DFT results

[DFT-LDA] Al3In [No. 221]: density of states within about 0.4 eV of the Fermi energy = 0.439 states/eV per atom, ΔH_mix from the Fm-3m end members Al and In = 131.4 meV atom⁻¹
[r²SCAN] SrMg2Ag [P4/mmm]: density of states within about 0.4 eV of the Fermi energy = 0.545 states/eV per atom
[GFN1-xTB (tight binding)] corundum-type Ti2O3, Sn-on-Ti substitution, doped with 25% tin: density of states within about 0.4 eV of the Fermi energy = 0.898 states/eV per atom
[GGA-PBEsol] VCr2SeSTe4, neutral Cr on the Te site (site 2 of 4) in a sheet, periodic cell with 27 atoms (remark: not the ground state; doubtful): density of states within about 0.4 eV of the Fermi energy = 0.589 states/eV per atom, spin polarisation near the Fermi level = 18.72 %, M_tot per cell = 8.451 μB, maximum spin magnetic moment on a single atom = 2.513 μB